First-principles data

According to HSE06, Os on Ga's site in wurtzite GaN (space group P63mc) (charge 0, spin 1/2, about Cs symmetry, nucleus: Os with 4 N at 1.98 to 2.07 Å, part of the defect and with the most spin) (remark: transition-metal guests' couplings missed their lab check; the orbital term is left out, and may be large; the isotropic part lacks core polarization; in a test radical the isotropic part was over 25% off the all-electron value) has an axial part b of the ¹⁸⁹Os hyperfine interaction (A∥ = a_iso + 2b) of 91.4 MHz.